First-principles data

r2SCAN run on BFeTa (P6̄2m) finished: maximum on-site magnetic moment = 1.64 μ_B, magnetisation μ0M = 0.12 T, magnitude of the spin polarisation P at the Fermi energy = 28 %, ferromagnetic stabilization energy relative to the lowest competing magnetic order = -107 meV per magnetic atom
r2SCAN run on Co₅Eu (Cmcm) finished: maximum on-site magnetic moment = 6.80 μ_B, magnetisation μ0M = 0.22 T, magnitude of the spin polarisation P at the Fermi energy = 50 %, ferromagnetic stabilization energy relative to the lowest competing magnetic order = -52 meV per magnetic atom
r2SCAN run on Ba₂LaO₆Re (P1̄) (remark: the magnetic order is undecided) finished: maximum on-site magnetic moment = 0.85 μ_B, magnetisation μ0M = 0.00 T, magnitude of the spin polarisation P at the Fermi energy = 0.00 %
r2SCAN run on skutterudite As₃Fe finished: maximum on-site magnetic moment = 1.30 μ_B, magnetisation μ0M = 0.00 T, magnitude of the spin polarisation P at the Fermi energy = 0.00 %, ferromagnetic stabilization energy relative to the lowest competing magnetic order = -7 meV per magnetic atom
r2SCAN run on Cr₂Pt₂Rh (I4/mmm) finished: maximum on-site magnetic moment = 2.87 μ_B, magnetisation μ0M = 0.00 T, magnitude of the spin polarisation P at the Fermi energy = 0.00 %, ferromagnetic stabilization energy relative to the lowest competing magnetic order = -376 meV per magnetic atom
r2SCAN+U+rVV10 run on nickel stannate (NiSnO₃) (R3̄) finished: maximum on-site magnetic moment = 1.71 μ_B, magnetisation μ0M = 0.00 T, ferromagnetic stabilization energy relative to the lowest competing magnetic order = -2 meV per magnetic atom
r2SCAN run on Fe10Pt17Al3 (P-1) finished: maximum on-site magnetic moment = 3.32 μ_B, magnetisation μ0M = 0.98 T, magnitude of the spin polarisation P at the Fermi energy = 44 %, ferromagnetic stabilization energy relative to the lowest competing magnetic order = 21.1 meV per magnetic atom
r2SCAN+rVV10 run on H₆IrNa₂O₆ (P1̄) finished: maximum on-site magnetic moment = 0.49 μ_B, magnetisation μ0M = 0.00 T, ferromagnetic stabilization energy relative to the lowest competing magnetic order = -1 meV per magnetic atom